DFT results

According to HSE06-D3(BJ)//r2SCAN+rVV10, the etch step *Hf + *OH + HF(g) → *Hf-F + H2O(g) (HF turning OH into H2O) on aminated monoclinic HfO₂ (001), bearing 3.8 bridging NH₂ per nm² and 3.8 bridging OH per nm² (1.06 nm^2 surface supercell) (remark: not checked against measurements; other bonds change too; the surface is metastable, as it has a lower form) has a reaction energy from the separated reactants to the separated products of -0.25 eV, a reaction energy to the adsorbed products, referenced to the separated reactants, excluding desorption of -0.61 eV and a desorption energy (E_des) of the gas-phase product of 0.35 eV. At the RPBE//rev-vdW-DF2 level, the reaction Al(N(CH3)2)2* + TiCpCl3* → Al(N(CH3)2)2Cl* + TiCpCl2* on Al-terminated γ-TiAl(110) (remark: this method puts whole depositions too far uphill; may include the slab's own magnetism) shows a ΔE of reaction with adsorbates at infinite separation of -0.56 eV. According to r2SCAN+rVV10//rev-vdW-DF2, scission of chemisorbed Ta(CH₃NCH₂) into adsorbed Ta and adsorbed CH₃NCH₂ on Al-terminated Al₃Ta(110) (remark: this method puts whole depositions too far uphill) has a ΔE of reaction with adsorbates at infinite separation of 1.26 eV. At the rev-vdW-DF2 level, breakdown of CH₂CC already adsorbed on molybdenum (111) into CH₂* and C2* (remark: not checked against measurements) shows a ΔE of reaction with adsorbates at infinite separation of -0.05 eV. According to r2SCAN+rVV10//rev-vdW-DF2, the reaction SiH2Cl* → SiHCl* + H* on Ir(111) (remark: not checked against measurements) has a ΔE of reaction with adsorbates at infinite separation of -1.09 eV. According to rev-vdW-DF2, CH₃CHCHC* → CH₂CHCHC* + H* on W(110) (remark: not checked against measurements) has a ΔE of reaction with adsorbates at infinite separation of -0.67 eV. According to RPBE//r2SCAN+rVV10, the reaction SiCl2(g) → SiCl2* (addition to dangling bonds; the Si atom bridges the two sites) at two bonded surface atoms (bare Ge and bare Ge) on Si(110) surface with its remaining dangling bonds terminated by H (periodic surface cell, 1.25 nm²) (remark: not checked against measurements) has a product energy referenced to the separated reactants of -0.86 eV. According to RPBE//rev-vdW-DF2, the reaction CH2OH* → CHOH* + H* on N/Ti-terminated TiN(100) (remark: not checked against measurements) has a ΔE of reaction with adsorbates at infinite separation of 1.30 eV.